| crystal | space group | lab value | method | result |
|---|---|---|---|---|
| CsRu4P3 (cesium ruthenium phosphide) | P4/mmm | - | r²SCAN+rVV10 | density 6.80 g/cm³; energy above competing phases 80 meV/atom; cohesive energy 5.32 eV/atom; states at Fermi level 0.73 per eV per atom |
| C14 YMg2 | - | - | r2SCAN | density 2.92 g/cm³; energy above competing phases -6 meV/atom; cohesive energy 2.62 eV/atom; states at Fermi level 0.90 per eV per atom |
| Li2La2Ge3 (lithium lanthanum germanide) | Cmcm | - | PBE | density 5.53 g/cm³; energy above competing phases -9 meV/atom; cohesive energy 4.00 eV/atom; states at Fermi level 0.19 per eV per atom |
| KHg2-type SrAl2 | - | density 3.12 g/cm³ (orthorhombic) | PBE | density 3.11 g/cm³; energy above competing phases -8 meV/atom; cohesive energy 3.09 eV/atom; states at Fermi level 0.26 per eV per atom |
| intermetallic ZrPt5GaAl | I4mm | - | r2SCAN | density 15.73 g/cm³; cohesive energy 6.04 eV/atom; states at Fermi level 0.147 per eV per atom |
| B2 ZrRu | Pm-3m | - | r²SCAN+rVV10 | density 9.30 g/cm³; energy above competing phases -330 meV/atom; cohesive energy 7.05 eV/atom; states at Fermi level 0.23 per eV per atom |
| K2SbF5 | Cmcm | - | r2SCAN | density 3.62 g/cm³; energy above competing phases -40 meV/atom; cohesive energy 3.91 eV/atom |
| MgTiF6 (magnesium titanium fluoride) | R-3 | - | r2SCAN | density 2.93 g/cm³; energy above competing phases -63 meV/atom; cohesive energy 5.22 eV/atom |
| Ba2ScGaO5 (barium scandium gallium oxide) | Imma | - | r2SCAN | density 5.67 g/cm³; energy above competing phases -11 meV/atom; cohesive energy 5.83 eV/atom |
| LiOH | P4/nmm | density 1430 kg/m³, cohesive energy 1111.1 kJ/mol (standard enthalpy of atomisation at 298 K) | r2SCAN | density 1.51 g/cm³; energy above competing phases -74 meV/atom; cohesive energy 3.89 eV/atom |
| BaCaYAlPo5 | Cmc21 | - | r2SCAN | density 6.77 g/cm³; energy above competing phases 37 meV/atom; cohesive energy 3.77 eV/atom |
| Rh3Zn2Ge (rhodium zinc germanide) | Cmmm | - | r2SCAN | density 10.56 g/cm³; energy above competing phases 16 meV/atom; cohesive energy 4.40 eV/atom; states at Fermi level 0.24 per eV per atom |